Simulation summary

Q: What does r2SCAN give for monoclinic Y6GeC2S3 (C2/m, #12)?
A: The G is 65.9 GPa, the elastic modulus is 160 GPa, the negative ratio of transverse to axial strain is 0.22, the density ρ is 4.88 g cm⁻³, the modulus of hydrostatic compression is 93.9 GPa and the A_U is 0.23.

Q: What does r2SCAN give for tetragonal HfTi5Mn4 (P4/mmm, #123)?
A: The C_abs/V of a small sphere in water (400–700 nm) is 12 μm²/μm³ and the C_abs/V of a small sphere in water (700–1350 nm) is 5.8 μm²/μm³.

Q: What does r2SCAN+U give for Co2OF3 (Cmcm)?
A: The calculated E_g (direct) is 1.36 eV.

Task: estimate the r2SCAN+U result for trigonal Cs3Na2UCl9 (P-3m1, #164).
Answer: distance between the nearest sodium and chlorine atoms 2.63 Å, distance between the nearest uranium and chlorine atoms 2.63 Å and distance between the nearest cesium and chlorine atoms 3.46 Å